Computed values

r2SCAN+rVV10 run on CdSnSbP [Cc] finished: phonon thermal conductivity κph in the direction where it is highest, from the Boltzmann equation with r2SCAN at 300 K = 6.65 W m⁻¹ K⁻¹
r²SCAN run on ordered Cd₀.₂Zn₀.₈O [I-4m2] finished: phonon thermal conductivity κph in the direction where it is highest, from the Boltzmann equation with r2SCAN at 300 K = 18.98 W m⁻¹ K⁻¹
r²SCAN run on KIrSe2 [P-3m1] finished: phonon thermal conductivity κph in the direction where it is highest, from the Boltzmann equation with r2SCAN at 300 K = 12.26 W m⁻¹ K⁻¹
r²SCAN run on AlGaAsP [R3m] finished: phonon thermal conductivity κph in the direction where it is highest, from the Boltzmann equation with r2SCAN at 300 K = 51.76 W m⁻¹ K⁻¹, lattice thermal conductivity enhancement on isotopic purification at 300 K (r2SCAN) = 2.76 %
r²SCAN run on Na₂CN₂ [C2/m] finished: phonon thermal conductivity κph in the direction where it is highest, from the Boltzmann equation with r2SCAN at 300 K = 6.28 W m⁻¹ K⁻¹
r²SCAN run on α-CaZn₂P₂O₈ finished: phonon thermal conductivity κph in the direction where it is highest, from the Boltzmann equation with r2SCAN at 300 K = 2.61 W m⁻¹ K⁻¹
r²SCAN run on CsTe₄ [P2₁/c] finished: phonon thermal conductivity κph in the direction where it is highest, from the Boltzmann equation with r2SCAN at 300 K = 0.38 W m⁻¹ K⁻¹
r²SCAN run on Mg₅CaO₆ [C2/m] finished: phonon thermal conductivity κph in the direction where it is highest, from the Boltzmann equation with r2SCAN at 300 K = 15.71 W m⁻¹ K⁻¹